WCoP$_{2}$ (P6$_{3}$/mmc, #194) / PBEsol / ratio of the highest to the lowest resistivity by direction: 1.47 / phonon-limited resistivity at 300 K along the best direction: 20.11 μΩ cm / resistivity at 300 K of a square wire 8 nm wide: 28.8 μΩ cm
OsO2 (P42/mnm) / PBEsol / ratio of the highest to the lowest resistivity by direction: 1.18 / phonon-limited resistivity at 300 K along the best direction: 28.38 μΩ cm / resistivity at 300 K of a square wire 8 nm wide: 48.5 μΩ cm / Drude lifetime of the electrons at 300 K: 13.7 fs / plasma energy in PBEsol: 3.46 eV / phonon-limited resistivity at 77 K by Ziman's formula: 1.82 μΩ cm
LuAg$_{2}$ (I4/mmm, #139) / PBEsol / ratio of the highest to the lowest resistivity by direction: 1.03 / phonon-limited resistivity at 300 K along the best direction: 7.46 μΩ cm / resistivity at 300 K of a square wire 8 nm wide: 21.5 μΩ cm / Drude lifetime of the electrons at 300 K: 26.1 fs / plasma energy in PBEsol: 4.98 eV / phonon-limited resistivity at 77 K by Ziman's formula: 1.50 μΩ cm
VSiAs (P4/nmm, #129) / PBEsol / ratio of the highest to the lowest resistivity by direction: 1.13 / phonon-limited resistivity at 300 K along the best direction: 25.67 μΩ cm / resistivity at 300 K of a square wire 8 nm wide: 65.9 μΩ cm / Drude lifetime of the electrons at 300 K: 44.2 fs / plasma energy in PBEsol: 2.04 eV / phonon-limited resistivity at 77 K by Ziman's formula: 2.76 μΩ cm
PtTeSe (P3m1, #156) / PBEsol / ratio of the highest to the lowest resistivity by direction: 1.24 / phonon-limited resistivity at 300 K along the best direction: 20.97 μΩ cm / resistivity at 300 K of a square wire 8 nm wide: 46.5 μΩ cm
Zr$_{2}$CdN (P6$_{3}$/mmc, #194) / PBEsol / ratio of the highest to the lowest resistivity by direction: 1.67 / phonon-limited resistivity at 300 K along the best direction: 19.77 μΩ cm / resistivity at 300 K of a square wire 8 nm wide: 33.6 μΩ cm / Drude lifetime of the electrons at 300 K: 13.5 fs / plasma energy in PBEsol: 3.99 eV / phonon-limited resistivity at 77 K by Ziman's formula: 3.28 μΩ cm
ThPd$_{2}$Ge$_{2}$ (I4/mmm, #139) / PBEsol / ratio of the highest to the lowest resistivity by direction: 2.43 / phonon-limited resistivity at 300 K along the best direction: 13.42 μΩ cm / resistivity at 300 K of a square wire 8 nm wide: 22.0 μΩ cm / Drude lifetime of the electrons at 300 K: 9.2 fs / plasma energy in PBEsol: 4.90 eV / phonon-limited resistivity at 77 K by Ziman's formula: 4.55 μΩ cm
NaBi (P4/mmm, #123) / PBEsol / ratio of the highest to the lowest resistivity by direction: 2.75 / phonon-limited resistivity at 300 K along the best direction: 18.60 μΩ cm / resistivity at 300 K of a square wire 8 nm wide: 24.9 μΩ cm / Drude lifetime of the electrons at 300 K: 3.9 fs / plasma energy in PBEsol: 7.28 eV / phonon-limited resistivity at 77 K by Ziman's formula: 5.77 μΩ cm
LuPdGa2 (Cmcm) / PBEsol / ratio of the highest to the lowest resistivity by direction: 1.15 / phonon-limited resistivity at 300 K along the best direction: 19.38 μΩ cm / resistivity at 300 K of a square wire 8 nm wide: 34.3 μΩ cm / Drude lifetime of the electrons at 300 K: 11.2 fs / plasma energy in PBEsol: 4.55 eV / phonon-limited resistivity at 77 K by Ziman's formula: 3.97 μΩ cm
YAlC (Cmcm, #63) / PBEsol / ratio of the highest to the lowest resistivity by direction: 1.89 / phonon-limited resistivity at 300 K along the best direction: 14.63 μΩ cm / resistivity at 300 K of a square wire 8 nm wide: 39.7 μΩ cm / Drude lifetime of the electrons at 300 K: 29.6 fs / plasma energy in PBEsol: 2.83 eV / phonon-limited resistivity at 77 K by Ziman's formula: 1.73 μΩ cm
B20 ReSi / PBEsol / ratio of the highest to the lowest resistivity by direction: 1.00 / phonon-limited resistivity at 300 K along the best direction: 61.33 μΩ cm / resistivity at 300 K of a square wire 8 nm wide: 77.0 μΩ cm